First-principles data

| Compound | Symmetry | Case | Functional | Remark | Result | expt. |
|---|---|---|---|---|---|---|
| Ga₃NPAs | P3m1 | S_P, substituted fraction x = 1/4 | AM05 | doubtful: it includes the strain energy of another functional's geometry | substitution energy -0.39 eV | - |
| HfNbZr2O8 | Fmm2 | neutral H interstitial, 24-atom cell | GGA-PBEsol | doubtful | density of states within about 0.4 eV of the Fermi level 0.186 states/eV per atom | - |
| MgZnO₂ | P4/mmm | N_O (next to 4 Mg and 2 Zn), substituted fraction x = 1/16 | GGA-PBEsol | doubtful | substitution energy 5.14 eV | - |
| NiAs-type platinum monobismuthide | - | (112̄0) slab, 4.3 Å thick layer | GGA-PBE | - | calculated band gap 0.00 eV | bulk PtBi (B8_1, P63/mmc): band gap 0 eV (a metal, no gap) |